PBE run on ordered GaP0.2As0.8 [Cm, #8], neutral As vacancy defect (site 4 of 4), 30-atom supercell, elemental reference states (remark: doubtful) finished: formation energy = 2.84 eV
HSE06+D4 run on InCuPI [R3m, #160] finished: calculated smallest direct gap = 1.641 eV
LDA run on InAl4As4Sb [Imm2], (010) surface, 4.1 Å film finished: calculated band gap = 1.38 eV
PBEsol run on Nb2TaCN2 [Immm, #71], (001) surface plane, slab thickness = 18.7 Å finished: mean distance to the nearest neighbour = 2.149 Å, distance between the film's outermost nuclei = 17.03 Å, shortest distance between two atoms = 2.064 Å